When intermetallic Zr2VMo (No. 225) is calculated with TPSS (remark: not the ground state), the net magnetization is 0.73 Bohr magnetons per atom.
We ran PBEsol on intermetallic LaYGa2Al2 (No. 164) and found that its resistivity ρ at 300 K is 40.1 uOhm cm.